{"formula": "tetragonal SrAuZnSi₂", "sg": "I4̄m2", "case": "(100) facet, 8.5 Å thick film", "xc": "DFT (r2SCAN)", "surface energy [J/m2]": 1.0}
{"formula": "θ-TaN", "sg": "P-6m2", "xc": "DFT (LDA)", "density of states within about 0.4 eV of the Fermi level [states/eV per atom]": 0.071}
{"formula": "monoclinic BeV₂O₆", "sg": "C2", "case": "N_O (site 3 of 3), doped with 8.33% nitrogen", "xc": "r²SCAN+D3(BJ)", "net spin moment of the cell [μB]": 1, "largest spin moment on one atom [μB]": 0.672}
{"formula": "AgC2N2H4S", "sg": "P-1", "case": "neutral H vacancy (site 1 of 4), 60-atom cell", "xc": "HISS", "theoretical widest gap near the Fermi level [eV]": 2.445, "theoretical gap between filled and empty levels [eV]": 2.426, "net spin moment of the cell [μB]": 1, "largest spin moment on one atom [μB]": 0.295}
{"formula": "L12 Ni₃Al", "case": "Au_Al, 1 out of 8", "xc": "DFT (LDA)", "remark": "doubtful", "net spin moment of the cell [μB]": 4.991}
{"formula": "hexagonal Nb₂NiAl₃", "sg": "P6₃/mmc", "case": "(101̄0) facet, 4.4 Å thick film", "xc": "SOGGA", "work function [eV]": 4.1}
{"formula": "cubic Ti₃In", "sg": "Pm3̄m", "case": "neutral Ti_In, 32 atoms per supercell", "xc": "r²SCAN+SOC", "density of states within about 0.4 eV of the Fermi level [states/eV per atom]": 1.252}
{"formula": "trigonal HfSTe", "sg": "P3m1", "case": "two-dimensional crystal, 1-layer slab", "xc": "rVV10", "remark": "doubtful", "work function [eV]": 4.8}
{"formula": "GeGa4Se7", "sg": "Pc", "case": "neutral Se vacancy (site 6 of 7), 48-atom cell", "xc": "DFT (LDA)", "theoretical widest gap near the Fermi level [eV]": 1.068, "theoretical gap between filled and empty levels [eV]": 1.068}
{"formula": "hexagonal Hf₄CuGaC₂", "sg": "P6̄m2", "xc": "HISS", "density of states within about 0.4 eV of the Fermi level [states/eV per atom]": 0.379}
{"formula": "Ti5CrRh4", "sg": "P4/mmm", "xc": "hybrid DFT (HSE06)", "theoretical band gap [eV]": 0.0}
{"formula": "hexagonal TiAg₂", "sg": "P6/mmm", "case": "(101̄1) facet, 8.9 Å thick film", "xc": "PET-OMAD-S (machine-learned potential)", "surface energy [J/m2]": 1.5}
{"formula": "tetragonal Ti₂Pd₂AlSb", "sg": "I4̄2d", "xc": "MACE-MPA-0 (machine-learned potential)", "remark": "without LO-TO splitting", "top optical phonon [cm-1]": 263}
{"formula": "orthorhombic In₂Ga₂NAs₃", "sg": "Pmm2", "xc": "DFT (r2SCAN)", "volume [Å³/atom]": 22}
{"formula": "ScZrS", "sg": "P4/nmm", "case": "Mo substituting for Sc, 1 in 8", "xc": "r²SCAN+SOC", "density of states within about 0.4 eV of the Fermi level [states/eV per atom]": 0.753}
{"formula": "Ta4NbW3Ir2", "sg": "Amm2", "xc": "DFT (r2SCAN)", "density [g/cm³]": 17.57, "mean distance to the nearest neighbour [Å]": 2.751, "lattice constant a [Å]": 4.579, "lattice constant b [Å]": 4.581, "lattice constant c [Å]": 15.79, "mean distance from W to its 14 nearest neighbours [Å]": 2.968}
{"formula": "monoclinic AgPtAu₂Al₄", "sg": "P2₁", "xc": "PET-OMat-S (machine-learned potential)", "elastic Debye temperature [K]": 247.0}
{"formula": "SrNa2SeS", "sg": "C2/m", "xc": "DFT (LDA)", "remark": "doubtful: it includes the strain energy of another functional's geometry", "energy of formation [eV/atom]": -1.5}
{"formula": "monoclinic Ca₃Mg₇Zn₄", "sg": "C2/m", "case": "In_Mg (3-fold site), 1 out of 21", "xc": "r²SCAN+D3(BJ)", "density of states within about 0.4 eV of the Fermi level [states/eV per atom]": 0.506}
{"formula": "orthorhombic Sc₅In₃N₈", "sg": "Fmm2", "case": "neutral V_N (site 2 of 4), 32 atoms per supercell", "xc": "DFT (r2SCAN)", "mean outward shift of the defect site's first shell of neighbours [Å]": 0.037, "largest shift of a host atom [Å]": 0.129}
{"formula": "monoclinic Ba₆ZnIn₃Ge₄", "sg": "C2", "xc": "DFT (r2SCAN)", "density of states within about 0.4 eV of the Fermi level [states/eV per atom]": 0.451, "energy of mixing from Ba3Zn2Ge2 and Ba3In2Ge2 in the Immm structure [meV/atom]": -0.630}
{"formula": "BaMgSnAs2", "sg": "Cmc21", "case": "(100) surface, 4.5 Å film", "xc": "hybrid DFT (HSE06)", "ionization energy [eV]": 3.8}
{"formula": "rhombohedral Sn₃TiTe₈", "sg": "R3̄m", "xc": "PET-MAD-S 1.6 (machine-learned potential)", "remark": "doubtful: it includes the strain energy of another functional's geometry", "energy of formation [eV/atom]": -0.3}
{"formula": "ZrSSe", "sg": "P63mc", "case": "Cl substituting for S, 1 in 8", "xc": "PET-OMat-S+D3(BJ) (machine-learned potential)", "substitution energy [eV]": -0.5}
{"formula": "Sr2MoAlO6", "sg": "Fm-3m", "xc": "DFT (PBEsol)", "density of states within about 0.4 eV of the Fermi level [states/eV per atom]": 0.364, "spin polarisation near the Fermi level [%]": 47.03, "largest spin moment on one atom [μB]": 0.525}
{"formula": "tetragonal MoCo₂Al", "sg": "P4/mmm", "case": "(110) facet, 3.8 Å thick film", "xc": "EAM (force field)", "surface energy [J/m2]": 1.7}
{"formula": "Ag8Al7Sn", "sg": "C2/m", "case": "close pair", "xc": "PET-OMAD-S (machine-learned potential)", "interaction energy of the pair (negative for attraction) [eV]": -0.058}
{"formula": "Au", "sg": "Fm-3m", "case": "Mg substituting for Au, 1 in 27", "xc": "MGGAC", "density of states within about 0.4 eV of the Fermi level [states/eV per atom]": 0.299}
{"formula": "monoclinic Sn₄GeSe₁₀", "sg": "C2/m", "case": "two-dimensional crystal, 1-layer slab", "xc": "r²SCAN+D3(BJ)-ATM", "ionization energy [eV]": 6.2}
{"formula": "stannite Cu₂ZnSnSe₄", "case": "Ge_Se, doped with 12.5% germanium", "xc": "hybrid DFT (HSE06)", "theoretical gap between filled and empty levels [eV]": 0.000}
{"formula": "ScNiC2", "sg": "P4/nmm", "xc": "DFT (LDA)", "density of states within about 0.2 eV of the Fermi level [states/eV per atom]": 0.427}
{"formula": "tetragonal Rb₃KS₂", "sg": "P4̄m2", "case": "Bi_S, 1 out of 8", "xc": "hybrid DFT (HSE06)", "remark": "doubtful", "theoretical widest gap near the Fermi level [eV]": 0.893}